Computed values

CaTa2O6 (P-31m)
functional: r²SCAN
B/G: 2.08
speed of longitudinal sound waves: 5.23 km/s
v$_{t}$: 2.83 km/s
mean sound velocity v$_{m}$: 3.16 km/s
θ$_{Debye}$: 397 K
amorphous limit of the lattice thermal conductivity: 1.1 W/mK

Cs$_{2}$Al$_{2}$Sb$_{2}$O$_{7}$ (#164)
functional: r²SCAN
B/G: 1.87
speed of longitudinal sound waves: 4.21 km/s
v$_{t}$: 2.35 km/s
mean sound velocity v$_{m}$: 2.62 km/s
θ$_{Debye}$: 289 K
amorphous limit of the lattice thermal conductivity: 0.68 W/mK

Ba$_{2}$IrAuN (#123)
functional: r2SCAN+rVV10
remark: metallic, and in good metals electrons carry most of the heat
B/G: 2.18
speed of longitudinal sound waves: 3.63 km/s
v$_{t}$: 1.94 km/s
mean sound velocity v$_{m}$: 2.16 km/s
θ$_{Debye}$: 221 K
amorphous limit of the lattice thermal conductivity: 0.49 W/mK

BaFe$_{2}$C$_{2}$ (#139)
functional: r²SCAN
remark: metallic, and in good metals electrons carry most of the heat
B/G: 1.55
speed of longitudinal sound waves: 5.35 km/s
v$_{t}$: 3.15 km/s
mean sound velocity v$_{m}$: 3.49 km/s
θ$_{Debye}$: 430 K
amorphous limit of the lattice thermal conductivity: 1.1 W/mK